1. hexagonal ScAl3C3 (0001)/trigonal CaZn2P2 (0001) interface: r²SCAN+rVV10 work per unit area to separate the interface into two free surfaces 1.75 J/m², shortest nearest-neighbour distance across the interface 2.19 angstrom, interface dipole barrier -2.24 eV
2. bcc tungsten (110)/cubic lanthanum (100) interface: r²SCAN+rVV10 work per unit area to separate the interface into two free surfaces 2.85 J/m², shortest nearest-neighbour distance across the interface 2.85 angstrom, contact potential difference V_CPD 2.23 eV